rev-vdW-DF2 gives the reaction BBr2* → BBr* + Br* on W(110) a B-Br bond length in the transition state (breaking bond) of 2.24 Å, a TS imaginary mode frequency with a frozen slab (absolute value) of 41 1/cm, a Bader charge on the adsorbate in the transition state (net) of -0.91 e and a ΔE_ZPE‡ for the forward reaction of -0.01 eV.